the interface between Ca3W and a-SiO2 was studied in r2SCAN with HSE06 band edges (remark: a learned potential made the glass; doubtful), where its hole barrier equals 6.313 eV.